Calculated properties

r2SCAN+rVV10//rev-vdW-DF2 predicts that HF on the mixed silicon/titanium-terminated Ti5Si3 (0001) surface (remark: the same calculation in rev-vdW-DF2 missed its lab check on binding energies; run without spin, with rev-vdW-DF2's change with spin added; the program warned about an electronic state) has a harmonic free energy of adsorption at 10 Pa (200 °C) of 0.37 eV, a harmonic free energy of adsorption at 10 Pa (300 °C) of 0.58 eV and a harmonic free energy of adsorption at 10 Pa (400 °C) of 0.79 eV.
PBEsol on HSE06 geometries predicts that the model's 24 In atoms bonded to four As in the In0.5Ga0.5As in a stack of Al2O3 on As-terminated In0.5Ga0.5As(001) (remark: atoms' shifts narrowly missed their lab check; one small model of the interface; the alloy is an ordered stand-in) has a mean initial-state In 3d binding-energy shift (relative to the mean line inside the In0.5Ga0.5As) of 0.02 eV, a lowest initial-state In 3d binding-energy shift (relative to the mean line inside the In0.5Ga0.5As) of -0.21 eV and a highest initial-state In 3d binding-energy shift (relative to the mean line inside the In0.5Ga0.5As) of 0.46 eV.
PBE0-D3(BJ)//ωB97X-D3(BJ) predicts that the reactant complex of the gas-phase reaction Al(CH3CH(CH3)O)(CH3)2 + Si(NH2)4 → Al(NHSi(NH2)3)(CH3CH(CH3)O)(CH3) + CH4 (singlet; second reactant: a molecular model of an amino group; surface modeled: silicon nitride) (remark: not checked against measurements) has an enthalpy at 298 K relative to the separated reactants of -120.6 kJ/mol.
r2SCAN+rVV10 gives W(CO)6 adsorbed on hydroxylated monoclinic ZrO2(-111), with 4.5 bridging OH per nm² (coverage 0.75 per nm², intact) (remark: not checked against measurements) an adsorption energy (negative if bound) of -0.73 eV.
RPBE//r2SCAN+rVV10 gives the reaction O-H* + O-Zr(NEtMe)3* → (O)2Zr(NEtMe)2* + HNEtMe (later ligand exchange; following O-H* + Zr(NEtMe)4 → O-Zr(NEtMe)3* + HNEtMe; the grafted Zr is bonded to one O and one OH of the surface) on amorphous InGaZnO4 with a surface OH concentration of 6.9 per nm² (periodic surface cell, 1.16 nm²) (remark: r2SCAN+rVV10 missed its lab check on barriers; a higher saddle may lie on the way; may be largely strain; one patch of a glass that a learned potential made; the saddle covers only a later part of the step; the saddle may be that of another motion) an activation barrier (from the start of the path) of 0.16 eV.
ωB97M-V//ωB97X-D3(BJ) gives Sb(SH)⁻(g) → Sb⁻(g) + SH(g) (remark: not checked against measurements) a dissociation energy at 0 K of 2.78 eV.
a mean-field microkinetic model on r2SCAN+rVV10//rev-vdW-DF2 (worse than guessing on published processes) predicts that thermal Ru ALD on Ru(0001) using sequential pulses of CpRu(CO)2Et, O3 and H2 (doses: 10 Pa for 2 s then 100 Pa for 10 s then 100 Pa for 10 s, with 5 s purges) (remark: this model missed its lab check; the model has no sink for the precursor's carbon, so any that stays limits growth; no growth of Ru, with solid RuO2 favoured; that may be false, as this functional puts deposition too far uphill) has a net Ru growth per cycle (100 °C) of 0.00 atoms/nm².
HISS gives S on O's site near the interface of amorphous Al2O3 on monolayer MoS2 (1.0 Å into the amorphous Al2O3 from interface 1, at a site bonded to 3 Al) (remark: one site in one model; includes a wider rearrangement of the stack; not converged with the cell's size; the same calculation in HSE06 missed its lab check) an effective correlation energy U (charge +1) of -0.47 eV.
LC-ωPBE-D3(BJ)/SMD//B3LYP-D4 gives Si-H oxidation of Si(OH)3-H by HO2⁻(aq) (multistep oxidation in 1 M etchant with 3 extra explicit solvent waters) (remark: this method missed its lab check) a Gibbs energy barrier at 25 °C (largest rise from the reactants or any minimum reached first) of 85.4 kJ/mol and a log10 of the Eyring rate per bond in s⁻¹ (25 °C, 1 mol/L of etchant) of -2.2.
DD-PBE0 on HSE06 geometries gives an Y vacancy (V(Y)) in bixbyite yttrium oxide (charge -2, spin 1/2, on the Y site with 6 O at a mean 2.28 Å, about C1 symmetry, nucleus: Y with 6 O at 2.11 to 2.41 Å, 2.41 Å from the atom with the most spin) (remark: this charge is never the stable one) a net spin on the atom (in its Voronoi cell) of -0.005 electrons.
DFT-r2SCAN gives tantalum nitride (space group No. 187) (isostructural with WC, tensile axis [2-1-10], superposed isotropic pressure held at 4 GPa, remaining stresses relaxed, stress and strain with respect to the hydrostatically compressed crystal) a strain enthalpy (at 15% tensile strain) of 339.1 meV/atom, a strain enthalpy (at 17.5% tensile strain) of 436.4 meV/atom, a strain enthalpy (at 20% tensile strain) of 538.5 meV/atom, a strain enthalpy (at 22.5% tensile strain) of 642.9 meV/atom, a strain enthalpy (at 25% tensile strain) of 747.1 meV/atom and a strain enthalpy (at 27.5% tensile strain) of 848.2 meV/atom.
RPBE ΔSCF on r2SCAN+rVV10 geometries predicts that a surface Rh atom (bonded to H and 9 Rh; level with the adsorbate-free surface's top heavy atom; one of 2 alike) beside reacted CH2 (split into CH (on Rh) and H (on Rh)) on bare Rh(111) (coverage 1.01 per nm²) (remark: other products may be lower) has a core-level Rh 3d5/2 binding energy (from the Fermi level, calibrated to one measured line) of 306.75 eV and a core-level Rh 3d5/2 binding-energy shift (relative to the substrate's own line) of -0.47 eV.
DFT-r2SCAN gives an O atom (bonded to 1 Ga and 2 Zn; 3.76 Å from the defect) at interstitial H (charge -1; as a hydroxyl; nearest metals Zn at 2.2 Å, Ga at 2.3 Å, Zn at 2.5 Å, Zn at 2.6 Å and Zn at 2.7 Å) in amorphous Ga-Zn mixed oxide with a molar Ga-to-Zn ratio of 1:5 (remark: not checked against measurements; a learned potential made the glass; metals trap two of the electrons, and in HSE06 such forms are almost never as stable as charge +1; includes a lasting rearrangement of the glass; without the cell's charged background, about 0.2 eV higher per unit of positive charge; with the core hole its sign may differ) an initial-state O 1s binding-energy shift (relative to its element's mean in the defect-free film) of -0.61 eV and an initial-state O 1s binding-energy shift (relative to the same atom without the defect) of -0.41 eV.
PBE0-D3(BJ)//ωB97X-D3(BJ) gives dissociative electron ionisation of isolated AsOBr3 to AsOBr2⁺ + Br + 2e⁻ (cation rearranged) (remark: not checked against measurements) a thermochemical threshold energy at 0 K of 11.31 eV.
HISS predicts that a vacancy–Mg defect pair (V(N)–Mg(Si)) in beta-silicon nitride (N site with 3 Si ligands, mean bond length 1.73 Å, net spin moment 0 μB when the charge is +1 and 1 μB when it is 0) (remark: one charge is never the lowest (negative U)) has a mass-weighted displacement ΔQ between the charge states (+1/0) of 3.59 amu^½ Å and a largest displacement of an atom between the charge states (+1/0) of 0.55 Å.
ωB97X-D3(BJ) gives gaseous AlH(NMe2)2 (name: bis(dimethylamido)hydridoaluminium) a zero-point energy of 4.705 eV.
r2SCAN+rVV10 predicts that the band of the umbrella of CH3 bonded to N (4 modes per cell) at the reacting site after the step O-H* + HfCp(NMe2)3 → O-Hf(C5H5)(NMe2)2* + HNMe2 on Q³ α-cristobalite SiO2(101) surface (4.9 SiOH nm⁻²) (supercell cross-section 1.6 nm²) (remark: not checked against measurements; the product may have lower forms) has an infrared intensity (per cell, field normal to the surface) of 0.3 km/mol.
r2SCAN ΔSCF on r2SCAN+rVV10 geometries predicts that a C atom (in C3H9OSi; bonded to 3 H and Si; one of 2 alike) of reacted SiMe3(OMe) (split into C3H9OSi (on Al and O) and CH3 (on Al)) on bare α-Al2O3 (0001) substrate (areal coverage of 0.73 per square nanometer) (remark: not checked against measurements; other products may be lower) has a core-level C 1s binding-energy shift (relative to C bonded to 3 H and Si in gaseous SiMe3(OMe)) of -0.36 eV, an initial-state part of the C 1s shift (relative to C bonded to 3 H and Si in gaseous SiMe3(OMe)) of 0.58 eV and a final-state (screening) part of the C 1s shift (relative to C bonded to 3 H and Si in gaseous SiMe3(OMe)) of -0.94 eV.
r2SCAN on r2SCAN+rVV10 geometries gives a C atom (bonded to H and 2 C, and to Ir of the surface; one of 3 alike) of intact adsorbed pyridine on adsorbate-free Ir (111) facet (areal coverage of 0.98 per square nanometer) a Bader charge of C (ground state) of -0.09 e, a Bader charge of C (with the core hole, counting its charge) of -1.17 e, an adsorbate's gain of Bader electrons with the core hole (which overstates the charge transfer) of 0.86 and a range of the initial-state C 1s shifts over the like atoms (highest less lowest) of 0.21 eV.
BEEF-vdW on rescaled rev-vdW-DF2 geometries predicts that the Ti_Al defect 4.7 Å below the Al(111) surface (remark: the same calculation in rev-vdW-DF2 missed its lab check on pure metals) has a substitution energy (Ti taken from solid Ti, Al returned to solid Al) of -1.26 eV.
r2SCAN on HSE06 geometries predicts that a C–Sb defect pair (C(i)–Sb(Si)) in silicon (charge +2, spin 1/2, about Cs symmetry, nucleus: Si with 4 Si at 2.34 to 2.36 Å, 3.25 Å from the atom with the most spin, mean of 2 alike) has a net spin on the atom (in its Voronoi cell) of 0.037 electrons.
scalar-relativistic MP2 predicts that the isolated neutral Zr–I diatomic system (lowest-energy spin-unrestricted solution found) (remark: unlike r2SCAN's) has a net number of unpaired spins (0.5 Å apart) of 7 and a net number of unpaired spins (1.6 Å apart) of 1.
rev-vdW-DF2 predicts that a 5-layer stack of BN in Ab Bc Ab Ca Ac stacking (registry given bottom first, anions in caps) (remark: not checked against measurements) has a mean electrostatic potential at layer 2's atoms minus layer 1's (from the bottom) of 157.1 mV, a mean electrostatic potential at layer 3's atoms minus layer 2's (from the bottom) of -134.1 mV, a mean electrostatic potential at layer 4's atoms minus layer 3's (from the bottom) of -139.8 mV and a mean electrostatic potential at layer 5's atoms minus layer 4's (from the bottom) of -30.8 mV.
r2SCAN+rVV10 on rescaled rev-vdW-DF2 geometries predicts that Pt_Co in CoSi(100) (Co/Si-terminated, site depth 3.0 Å) (remark: the same calculation in rev-vdW-DF2 missed its lab check on pure metals; the slab may have a lower magnetic state; the clean slab may be magnetic) has a substitution energy (Pt taken from solid Pt, Co returned to ferromagnetic solid Co) of 0.37 eV.
ωB97M-V//ωB97X-D3(BJ) gives gaseous Mg(tBu)Cl (name: (tert-butyl)chloromagnesium) a change in the cation's energy on relaxing from the neutral's geometry of -0.72 eV and a change in the anion's energy on relaxing from the neutral's geometry of -0.55 eV.
DFT-r2SCAN predicts that the hcp Ru(0001) / about 4 Å of melt-quenched TiO / hcp Ru(0001) junction (lowest-energy of 3 small samples, layers listed bottom to top, close-packed rows parallel) (remark: a learned potential made the glass) has a net Bader charge per area of the lower Ru of -5.1 e/nm², a net Bader charge per area of the TiO of 9.4 e/nm² and a net Bader charge per area of the upper Ru of -4.3 e/nm².
ωB97M(2)//PBE0-D3(BJ) predicts that the gas-phase reaction GeMe3(NEt2) → GeHMe3 + EtN=CHMe (remark: not checked against measurements) has a reaction enthalpy at 298 K of 82.0 kJ/mol.
RPBE predicts that Pt_5 on TiN(111):O, with O in all sites of the next N layer (most favorable adsorption geometry found, cluster unreacted with the surface) (remark: the same calculation in r2SCAN+rVV10 missed its lab check; rests on an intact structure that is metastable against reacting with the surface; a cluster changed between flat and heaped in this method; an idealized termination; the flat form isn't level) has an energy per atom relative to the bulk metal of 1.90 eV, a binding energy per atom against free atoms (positive if bound) of 2.93 eV and an energy to split into adsorbed clusters of 3 and 2 atoms of 3.10 eV.
a collision-limit estimate on ωB97M-V//PBE0-D3(BJ) gives the gas-phase reaction TaI5 → TaI4 + I (remark: not checked against measurements; unsure, as CCSD(T) disagrees) a log10 of an upper bound on the high-pressure rate constant in s⁻¹ (200 °C) of 0.5, a log10 of an upper bound on the high-pressure rate constant in s⁻¹ (300 °C) of 3.4 and a log10 of an upper bound on the high-pressure rate constant in s⁻¹ (400 °C) of 5.4.
r2SCAN+rVV10 gives lone Pd atom on a substrate-free h-BN monolayer having a single vacancy at an B site (adatom at its adsorption site, supercell with 71 sheet atoms) a highest filled level relative to the vacuum (on the atom's side) of -4.59 eV and a lowest empty level relative to the vacuum (on the atom's side) of -4.10 eV.
ωB97X-D3(BJ) predicts that gaseous Si(CF3)F2⁺ (singlet, cation of: difluoro(trifluoromethyl)silicon) has a zero-point energy of 0.567 eV, a lowest harmonic wavenumber of 32 cm-1 and a highest harmonic wavenumber of 1279 cm-1.
r2SCAN+rVV10 gives AlCl3 adsorbed on chlorinated monoclinic HfO2(-111), with 2.3 terminal Cl and 6.9 bridging Cl per nm² (coverage 0.76 per nm², intact) a net Bader charge on the adsorbate of 0.00 e and a vacuum level shift on adsorption of 0.98 eV.